DFT results

Measurements on bulk MgSe (zinc blende, F-43m) find a band gap of 4.05 eV (300 K).
Q: What does rSCAN give for the (110) facet of zincblende MgSe (12.6 Å thin film)?
A: The calculated smallest direct gap is 3.350 eV.

Q: What does PBEsol give for the (11-20) surface of NiTeSe in P3m1 (9.3 Å film)?
A: The mean distance to the nearest neighbour is 2.364 Å, the distance between the film's outermost nuclei is 7.566 Å and the shortest distance between two atoms is 2.283 Å.